Computed values

tetragonal Al5NP4 (I-4, No. 82)
functional: MACE-MPA-0+D3(BJ) (machine-learned potential)
E_form: -0.7 eV atom⁻¹

rhombohedral MgNi6Ga8 (R-3, No. 148)
functional: r²SCAN
E_form: -0.4 eV atom⁻¹

orthorhombic CaAuZn2 (Cmcm, No. 63)
functional: GGA-PBEsol
E_form: -0.5 eV atom⁻¹

NbVB (I4/mmm)
functional: GGA-PBEsol
E_form: -0.6 eV atom⁻¹

trigonal Pd2NiSb6 (P-31m, No. 162)
functional: GGA-PBEsol
E_form: -0.2 eV atom⁻¹

trigonal TiTa6Nb2 (P-3m1, No. 164)
functional: MACE-MPA-0 (machine-learned potential)
E_form: 0.0 eV atom⁻¹

rhombohedral CsRbAuCl (R3m, No. 160)
functional: r2SCAN+D3(BJ)
E_form: -1.2 eV atom⁻¹

orthorhombic CoNi2Te2 (Ibam, No. 72)
functional: HSE06
remark: doubtful: it includes the strain energy of another functional's geometry
E_form: 0.0 eV atom⁻¹

RhCu8 (I4/mmm)
functional: PET-MAD-S 1.6 (machine-learned potential)
E_form: 0.0 eV atom⁻¹

tetragonal Y2NiAl4Si2 (I4/mmm, No. 139)
functional: HSE06
remark: doubtful: it includes the strain energy of another functional's geometry
E_form: -0.7 eV atom⁻¹

orthorhombic Mg2Zn3Ga4 (Fmmm, No. 69)
functional: BEEF-vdW
remark: doubtful: it includes the strain energy of another functional's geometry
E_form: 0.0 eV atom⁻¹

tetragonal Ti4MnAu3 (P4/mmm, No. 123)
functional: MS0
E_form: -0.6 eV atom⁻¹

rhombohedral Co4Cu3 (R-3m, No. 166)
functional: PET-OMat-S (machine-learned potential)
E_form: 0.1 eV atom⁻¹

orthorhombic SrPtGa3 (Cmcm, No. 63)
functional: GGA-PBEsol
E_form: -0.7 eV atom⁻¹

ilmenite-type magnesium metagermanate (R-3, No. 148)
functional: HSE06
E_form: -2.3 eV atom⁻¹
experiment: MgGeO3 (phase not stated): formation enthalpy -1208.3 kJ/mol (298 K)

Zr2I5Cl (Amm2)
functional: r2SCAN+D3(BJ)
E_form: -1.5 eV atom⁻¹

orthorhombic ordered Y4BiTe0.5S2.5 (Immm, No. 71)
functional: GGA-PBEsol
E_form: -1.6 eV atom⁻¹

tetragonal SrAuZn3 (I4mm, No. 107)
functional: HSE06
remark: doubtful: it includes the strain energy of another functional's geometry
E_form: -0.3 eV atom⁻¹

tetragonal LaRu2Ge2 (I4/mmm, No. 139)
functional: HSE06
remark: doubtful: it includes the strain energy of another functional's geometry
E_form: -0.8 eV atom⁻¹

orthorhombic CuSn4 (Ccce, No. 68)
functional: r2SCAN-L
E_form: 0.1 eV atom⁻¹

monoclinic MnAg7AuCu2 (Cm, No. 8)
functional: vdW-DF2
remark: doubtful: it includes the strain energy of another functional's geometry
E_form: 0.2 eV atom⁻¹

tetragonal ordered RbTl2Ta0.5Nb0.5Se4 (P-42m, No. 111)
functional: LDA
E_form: -0.7 eV atom⁻¹

alpha-titanium trichloride, sheet, 1 monolayer
functional: PET-OMat-S (machine-learned potential)
remark: doubtful: it includes the strain energy of another functional's geometry
E_form: -1.8 eV atom⁻¹

hexagonal Ti3In3Al2 (P-62m, No. 189)
functional: HSE06
remark: doubtful: it includes the strain energy of another functional's geometry
E_form: -0.2 eV atom⁻¹